Simulation summary

Within HSE06, Al1 Nb1 Pd2 (space group P4/mmm, #123) (under 2 GPa) (remark: without LO-TO splitting) is found to have a highest optical phonon frequency at Γ of 314 cm-1.
Within PET-OMat-S (machine-learned potential), Ca1 Sn1 Te2 (space group P4/mmm, #123) (-4.5% (001) biaxial strain) is found to have an average volume per atom of 30 Å3/atom.